HSE06 with spin-orbit coupling gives Be₄CdTe₅ [I4̄] an overall proportion of VBM spin polarization along one axis from HSE06 of 53 %, a CBM spin splitting (HSE06) of 0.000 meV, a HSE06 linear spin-splitting constant α_CBM of 0.02 eV Å, a Rashba contribution to the spin texture at the conduction band edge (HSE06) of 0.00 %, a ΔE_valley (VBM, HSE06) of 0.000 meV and a HSE06+SOC band gap indirectness (E_dir − Eg) of 0.82 eV. HSE06 with spin-orbit coupling gives Cu2HgSnTeS3 [Cm] an overall proportion of VBM spin polarization along one axis from HSE06 of 91 %, a CBM spin splitting (HSE06) of 12 meV, a HSE06 linear spin-splitting constant α_CBM of 0.87 eV Å, a Rashba contribution to the spin texture at the conduction band edge (HSE06) of 98 %, a single-axis share of the spin texture at the conduction band minimum in HSE06 of 64 % and an overall uniaxial spin fraction at the conduction band minimum in HSE06 of 63 %. HSE06 with spin-orbit coupling gives ZnCu₂GeTe₃S [Cm] an overall proportion of VBM spin polarization along one axis from HSE06 of 50 %, a CBM spin splitting (HSE06) of 22 meV, a HSE06 linear spin-splitting constant α_CBM of 0.61 eV Å, a Rashba contribution to the spin texture at the conduction band edge (HSE06) of 81 %, a single-axis share of the spin texture at the conduction band minimum in HSE06 of 85 % and an overall uniaxial spin fraction at the conduction band minimum in HSE06 of 84 %.